Computed values

[PET-OMat-S (machine-learned potential)] Zr₄W (space group I4/m): bulk modulus B = 88 GPa
[r2SCAN] NbCu₃Al (space group Cmcm): bulk modulus B = 164 GPa
[PBEsol] CuAl₂O₄ (copper aluminate) (space group P-42m): bulk modulus B = 115 GPa
[PET-OMAD-S+D3(BJ) (machine-learned potential)] ordered Zr₀.₆Hf₀.₄S₁.₄Se₀.₆ (space group P3m1): bulk modulus B = 47 GPa
[MACE-MPA-0 (machine-learned potential)] CuCo₃ (space group P-6m2): bulk modulus B = 175 GPa
[PET-OMat-S (machine-learned potential)] La₃LuIn₄ (space group P4/mmm): bulk modulus B = 49 GPa
[r2SCAN] RbPtO₆I (space group P312), cell parameters taken from KPtO₆I: bulk modulus B = 81 GPa
[SevenNet-l3i5 (machine-learned potential)] NiPtSi₂ (space group Pmc2₁): bulk modulus B = 166 GPa
[vdW-DF2] Ga₄Al₂PSb₅ (space group P3m1): bulk modulus B = 39 GPa
[SevenNet-l3i5 (machine-learned potential)] BaAuAg (space group C2/m): bulk modulus B = 40 GPa
[MACE-MPA-0 (machine-learned potential)] BaOsPtO6 (space group P-31c): bulk modulus B = 93 GPa
[PET-OMAD-S (machine-learned potential)] YZr₂Au₃ (space group P4/mmm): bulk modulus B = 113 GPa
[PBEsol] RbScTe₂ (space group R-3m): bulk modulus B = 33 GPa
[r2SCAN] Hf2ZrCo3 (space group P4/mmm) (remark: doubtful): bulk modulus B = 145 GPa
[PET-MAD-S 1.6 (machine-learned potential)] InAl3As2Sb2 (space group P3m1): bulk modulus B = 57 GPa
[PBEsol] Ta3Mn2Ag (space group P4/mmm): bulk modulus B = 211 GPa
[PET-MAD-S 1.6 (machine-learned potential)] PdSi₂ (space group Pnnm): bulk modulus B = 135 GPa
[PET-OMat-S (machine-learned potential)] TiVO₃ (space group Pm-3m) (remark: not the ground state): bulk modulus B = 198 GPa
[PBEsol] Ru₂Ni₄CoCu (space group C222): bulk modulus B = 260 GPa
[PET-OMat-S (machine-learned potential)] Pt₆NiBi (space group P4/mmm): bulk modulus B = 184 GPa
[PET-OMat-S (machine-learned potential)] TaV₂MoO₆ (space group R3) (remark: doubtful: it relaxed to a cell whose proportions differ from the given one's by over 8%): bulk modulus B = 147 GPa
[SevenNet-l3i5 (machine-learned potential)] Sc₂Co₃Fe (space group P6₃/mmc): bulk modulus B = 119 GPa
[MACE-MPA-0+D3(BJ) (machine-learned potential)] ZrSn2S3Se3 (space group Cm): bulk modulus B = 34 GPa
[r2SCAN] SnPtO4 (space group P2/m): bulk modulus B = 210 GPa